crystal, case, method, ZPE correction to the coadsorption energy of both molecules before reaction [eV]
"bare α-quartz SiO2(0001), closed by siloxane bridges", "etch step (*O)4Si + HF(g) + NH3(g) → (*O)3SiF + *OH + NH3(g) (HF breaking the Si-O back bond, with NH3 as the proton's relay), 1.44 nm² cell", r2SCAN+rVV10, 0.15